Simulation summary

At the r²SCAN level, tetragonal ordered Sn0.5Ge0.5O2 [I-4m2] shows a shear modulus (Hill average) of 69.37 GPa, a Young's modulus (Hill average) of 184.3 GPa, an elastic constant C11 of 319.4 GPa, an elastic constant C12 of 93.03 GPa and an elastic constant C13 of 134.3 GPa.
At the PET-OMat-S (machine-learned potential) level, monoclinic Cr2Rh2CoNi [Pm] shows a shear modulus (Hill average) of 102.0 GPa, a Young's modulus (Hill average) of 262.1 GPa, a Poisson's ratio (Hill average) of 0.285, a longitudinal speed of sound in a polycrystal of 5.890 km/s, a transverse speed of sound in a polycrystal of 3.230 km/s and an elastic Debye temperature of 467.0 K.